DFT results

amorphous mixed oxide of indium, gallium and zinc in the atomic proportions 3:1:1, O atom (bonded to 2 In and 1 Zn; 3.73 Å from the defect) at an O vacancy (charge 0; the missing O was bonded to 1 In and 2 Ga; nearest metals In at 1.4 Å, Ga at 1.8 Å, Ga at 2.3 Å, In at 3.5 Å and In at 3.5 Å); r²SCAN (remark: not checked against measurements; a learned potential made the glass; it may ionize in a larger cell; with the core hole its sign may differ); ΔEB(O 1s, initial state) with respect to the pristine-film O average -0.22 eV; O 1s binding energy shift in the initial-state approximation, relative to the same atom without the defect 0.01 eV